DFT results

- Ir(cod)Cp adsorbed on Ir(211) precovered with 7.7 CO per nm², 1.82 nm² cell, cod: 1,5-cyclooctadiene: r²SCAN+rVV10//rev-vdW-DF2 (remark: the same calculation in rev-vdW-DF2 missed its lab check on clean surfaces; it binds differently on the clean surface) adsorption energy penalty vs. the clean surface (positive = weaker binding) 2.51 eV
- HCHO adsorbed on Rh(111) precovered with 1.3 hfac per nm², 1.57 nm² cell, hfac: hexafluoroacetylacetonate: RPBE//rev-vdW-DF2 (remark: the same calculation in rev-vdW-DF2 missed its lab check on clean surfaces; the clean surface's cell may differ in width) adsorption energy penalty vs. the clean surface (positive = weaker binding) 0.01 eV
- H2O adsorbed on Ru(0001) precovered with 1.9 (Cp) per nm², 1.59 nm² cell: optB88-vdW//rev-vdW-DF2 (remark: the same calculation in rev-vdW-DF2 missed its lab check on clean surfaces; the clean surface's cell may differ in width) adsorption energy penalty vs. the clean surface (positive = weaker binding) 0.10 eV
- SiH3CH3* on Co/Si-terminated CoSi(100) bearing 1.3 pre-adsorbed N,N′-diisopropylacetamidinate (iPr-amd) ligands per nm², 1.56 nm² cell, iPr-amd: N,N'-diisopropylacetamidinate: optB88-vdW//rev-vdW-DF2 (remark: the same calculation in rev-vdW-DF2 missed its lab check on clean surfaces; it may split as it lands; the clean surface's cell may differ in width) adsorption energy penalty vs. the clean surface (positive = weaker binding) 0.04 eV
- Al(dmap)(CH3) adsorbed on Al-terminated θ-CuAl2(001) precovered with 3.3 dmap per nm², 1.83 nm² cell, dmap: 1-dimethylamino-2-propoxide: rev-vdW-DF2 (remark: this method missed its lab check on clean surfaces; the clean surface's cell may differ in width; it binds differently on the clean surface) adsorption energy penalty vs. the clean surface (positive = weaker binding) 2.46 eV
- Ti(CH3)2Cp2 adsorbed on Si-terminated C54-TiSi2(111) precovered with 8.8 Cl per nm², 1.82 nm² cell: r²SCAN+rVV10//rev-vdW-DF2 (remark: the same calculation in rev-vdW-DF2 missed its lab check on clean surfaces; the surface itself rearranges; the layer rearranges into a lower form than its reference; may include a further rebuilding of the surface; it binds differently on the clean surface) adsorption energy penalty vs. the clean surface (positive = weaker binding) -0.15 eV
- BH2 adsorbed on Mo(321) precovered with 1.8 acac per nm², 1.67 nm² cell, acac: acetylacetonate: r²SCAN+rVV10//rev-vdW-DF2 (remark: the same calculation in rev-vdW-DF2 missed its lab check on clean surfaces; the layer has a lower arrangement that the search missed; the clean surface's cell may differ in width) adsorption energy penalty vs. the clean surface (positive = weaker binding) -0.04 eV
- SiH2CH3 adsorbed on Si-terminated CoSi2(111) precovered with 2.7 Me-amd per nm², 1.49 nm² cell, Me-amd: N,N'-dimethylacetamidinate: r²SCAN+rVV10//rev-vdW-DF2 (remark: the same calculation in rev-vdW-DF2 missed its lab check on clean surfaces; an adsorbed state may be short-lived; the layer has a lower arrangement that the search missed; the clean surface's cell may differ in width) adsorption energy penalty vs. the clean surface (positive = weaker binding) 0.08 eV